At the DFT (PBEsol) level, Pd4In3Al [P4/mmm] shows a bulk elastic modulus of 144 GPa.
At the HSE06 hybrid DFT level, the (110) surface of NiPt4Co [P4/mmm] (d_slab = 7.7 Å) shows an electron work function of 4.98 eV.